Calculated properties

crystal & symmetry & case & functional & remark & γ_surf [J m-2] \\
\hline
Tl4Ni3PdO14 & R-3m & (10-11) surface, no spin & r2SCAN+U & may be polar & 1.39 \\
Rb4Ba3Bi(CO3)4SeF3 & Pmm2 & (010) surface & r2SCAN+rVV10 & - & 0.28 \\
trigonal ordered Ge0.5Si0.5B19As19(11-20) surface & P3 & - & DFT (r2SCAN) & may be polar & 1.82 \\
ScTiB4 & P6/mmm & (10-12) surface & DFT (r2SCAN) & - & 2.86 \\
LiCaPO4 & P31c & (11-21) surface & DFT (r2SCAN) & perhaps lowered by a distortion & 0.99 \\
orthorhombic BeGeN2(010) surface & Pmc21 & - & DFT (r2SCAN) & - & 1.22 \\
hexagonal YAs(10-11) surface & P63/mmc & - & DFT (r2SCAN) & - & 1.15 \\
triclinic Ba3Ga3N5(21-2) surface & P-1 & - & DFT (r2SCAN) & - & 0.69 \\